Calculated properties

r²SCAN predicts that Mn3Co4Al [P4/mmm] has a K$_0$ of 202 GPa.
r²SCAN gives Ge$_2$O$_6$Ti [#15] a calculated E$_{gap}$ of 3.81 eV.
HSE06, of the electrons alone, at long wavelengths predicts that LiDyW2O8 [P2/c] has a Δn of 0.077 and a n of 1.952.
HSE06 gives Sr2Cu2ZrSe5 [C2/m] a calculated smallest direct band-gap energy E$_g$,dir of 0.83 eV.
Boltzmann equation in r²SCAN+rVV10 predicts that monoclinic MnS$_4$Sb$_2$ [#12] has a ratio of coherence conductivity κ$_c$ to total lattice thermal conductivity κ$_L$ at 300 K (BTE with the r2SCAN functional) of 14.00 % and a ⟨Γ/ω⟩ (phonon BTE, r2SCAN, 300 K) of 4.50 %.
r²SCAN+DMFT at 600 K with a fixed double counting predicts that Mn4Co3Ni3Si2 [P-6m2] (double counting: fixed, bands: r2scan, kelvin: 600) has a relative change in ρ at one-tenth of the assumed scattering rate of 4 %, a paramagnetic-state power factor at 600 K from dynamical mean-field theory of 0.2 μW/(cm K²) and an electronic thermal conductivity κ$_e$ in the paramagnetic state at 600 K from DMFT of 11.9 W/(m K).
r²SCAN predicts that Al$_3$NiRu$_2$ [#65] has an E$_{form}$ of -0.78 eV atom⁻¹.
DD-r²SCANH with spin-orbit coupling gives CuLaSe$_2$ [#14] a bandgap difference (lowest direct − fundamental, DD-r2SCANH) of 0.00 eV.
r²SCAN+rVV10 gives the (010) surface of CaRhBi [Pnma] a surface energy per unit area of 1.01 J/m^2.
r²SCAN predicts that LaBi5O9 [Cm] has an electronic part of the relative permittivity at the r²SCAN level of 5.90.
r²SCAN predicts that BaMg2(PO4)2 [R-3] has a K$_0$ of 77 GPa.
r²SCAN predicts that AlMn$_2$ [#139] has an average volume per atom of 13.5 Å3/atom.
r²SCAN predicts that the N$_5$Ti$_6$(10-1) surface [#12] has a surface energy per unit area of 1.69 J/m^2.
r²SCAN predicts that Bi$_2$Li$_3$Sc [#164] has a magnetic moment of 0.00 Bohr magnetons per atom.
r²SCAN gives the CoLa$_3$Zn(001) surface [#11] a work function of 2.77 eV.
r²SCAN gives Au$_3$Bi$_4$La$_3$ [#220] a ρ of 10.90 g/cm3, a decomposition energy (negative if stable) of -71 meV/atom and a cohesive energy of 4.05 eV atom⁻¹.
r²SCAN+U predicts that A-site-ordered perovskite strontium copper titanate has a rigidity modulus of 125 GPa and an elastic modulus of 316 GPa.
r²SCAN gives C$_3$Cr$_2$V$_2$ [#12] a highest magnetic moment on any atom of 1.39 μB, a saturation magnetisation μ_0M_s of 0.00 T, a spin polarization ratio at the Fermi energy (absolute value) of 0.00 % and an energy change from FM to the most stable non-FM ordering of -46 meV per magnetic atom.
r²SCAN gives AgCoTb$_4$ [#216] a K$_0$ of 62 GPa.
r²SCAN+rVV10 predicts that CHfNTi [#160] has a ρ of 9.61 g/cm3, a decomposition energy (negative if stable) of 53 meV/atom, a cohesive energy of 7.58 eV atom⁻¹ and an electronic DOS g(E$_F$) of 0.30 per eV per atom.
r²SCAN predicts that the AlO$_6$Y$_3$(001) surface [#58] has a surface energy per unit area of 1.49 J/m^2.
AMSET without the carriers' screening of phonons (r²SCAN's bands fitted to HSE06's, with spin-orbit coupling) predicts that AsSe2 [P21] (temperature: 600, bands: hse06, carriers: holes, doping: 19) has a fraction of hole scattering due to polar phonons in the pure crystal at 600 K of 82 %, an intrinsic hole–polar-phonon scattering rate at 600 K of 139.0 per ps, a σ (p = 10¹⁹ cm⁻³, 600 K, AMSET) of 13 S/cm and a p-type Seebeck coefficient S (10¹⁹ cm⁻³, 600 K, AMSET) of 500 μV K⁻¹.
r²SCAN+rVV10 predicts that BiCTi$_3$ [#63] has a ρ of 7.58 g/cm3, a decomposition energy (negative if stable) of -21 meV/atom, a cohesive energy of 5.62 eV atom⁻¹ and an electronic DOS g(E$_F$) of 0.57 per eV per atom.
r²SCAN+U predicts that VO(SeO$_3$) (vanadyl selenite) [#14] has a ρ of 4.16 g/cm3 and a decomposition energy (negative if stable) of 8 meV/atom.
r²SCAN predicts that the (111) surface of Sb5Se [Cm] (remark: perhaps lowered by a distortion) has a surface energy per unit area of 0.21 J/m^2.
HSE06+D3 predicts that Na$_2$PtS$_2$ [#36] has a calculated smallest direct band-gap energy E$_g$,dir of 2.86 eV, a ρ of 5.44 g/cm3 and a decomposition energy (negative if stable) of -30 meV/atom.
r²SCANh, of the electrons alone, at long wavelengths predicts that pseudobrookite-type O$_5$Sc$_2$Ti has a Δn of 0.060 and a n of 2.047.
Boltzmann equation in r²SCAN predicts that Mg2SnGeN4 [Pmn21] has a ratio of coherence conductivity κ$_c$ to total lattice thermal conductivity κ$_L$ at 300 K (BTE with the r2SCAN functional) of 0.33 %, a ratio of maximum to minimum directional lattice thermal conductivity at 300 K from the Boltzmann transport equation with the r2SCAN functional of 1.40, a smallest principal value of the lattice thermal conductivity tensor at 300 K calculated with the r²SCAN functional of 42.1 W/(m K), a ⟨Γ/ω⟩ (phonon BTE, r2SCAN, 300 K) of 0.39 % and an orientation-averaged phonon thermal conductivity at 300 K from r²SCAN Boltzmann transport calculations of 52.04 W/(m K).
r²SCAN predicts that BiNd$_3$O$_6$ [#206] (remark: 4f moments left out) has a magnetic moment of 0.00 Bohr magnetons per atom.
derived from AMSET without the carriers' screening of phonons (r²SCAN's bands fitted to HSE06's, with spin-orbit coupling), and from the phonons' Boltzmann equation (r²SCAN+rVV10) gives Be$_3$Te$_4$Zn [#121] (temperature: 600, bands: hse06, carriers: electrons, doping: 19) a maximum n-type thermoelectric figure of merit at 600 K (κ$_L$ scaled from 300 K) of 0.163.
r²SCAN, from the Fermi surface predicts that Cu$_2$SSnTe$_2$ [#44] has a directionally averaged Drude plasma energy of 1.51 eV.
r²SCAN+rVV10 predicts that Be2Ge2As3P [C2] has a highest AO figure of merit for longitudinal acoustic waves of 18.03 10⁻¹⁵ s³/kg, a maximum Brillouin figure of merit n⁷p²/(ρv) of 143 10⁻⁹ m² s/kg, a dn_avg/dP of -7.94 10⁻³ per GPa and a maximum stress-optic coefficient of 17.1 per TPa.